r²SCAN predicts that a pair made of Sc replacing Al and Sc replacing Al (ScAl–ScAl) in aluminum nitride AlN (net charge 0 e) (remark: such values missed their lab check, which had only other elements) has an initial-state Al 2p BE shift vs. the perfect crystal (avg. of 2 atoms, 2.7 Å from defect center) of -0.11 eV, an Al 2p initial-state CLS (binding-energy scale, perfect-crystal reference) of one atom at a distance of 3.8 Å from the defect centre of 0.16 eV, an Al 2p initial-state CLS (binding-energy scale, perfect-crystal reference) of one atom at a distance of 4.1 Å from the defect centre of -0.08 eV, an initial-state Al 2p BE shift vs. the perfect crystal (avg. of 2 atoms, 4.4 Å from defect center) of 0.01 eV and an Al 2p initial-state CLS (binding-energy scale, perfect-crystal reference) of one atom at a distance of 6.2 Å from the defect centre of 0.24 eV.
r²SCAN predicts that Si on Al's site next to Zr on Al's site in α-Al2O3 (R-3c) (charge 0) (remark: such values missed their lab check, which had only other elements) has an initial-state Al 2p BE shift vs. the perfect crystal (avg. of 2 atoms, 2.9 Å from defect center) of -0.02 eV and an initial-state Al 2p BE shift vs. the perfect crystal (avg. of 3 atoms, 3.1 Å from defect center) of -0.35 eV.